First-principles data

Q: What does r2SCAN+rVV10 with HSE06 band edges give for the V_{Al} defect in tetragonal Ag2InAlTe4 (space group I-4) (at the allowed chemical potentials that minimize its formation energy)?
A: The formation energy with Fermi level in mid gap is 1.41 eV.